DFT results

Formula & Space group & Functional & Remark & Relative total energy (Cccm phase taken as zero) [meV atom⁻¹] \\
\hline
hcp Ta & P63/mmc & optB88-vdW & doubtful: it includes the strain energy of another functional's geometry & 177.6 \\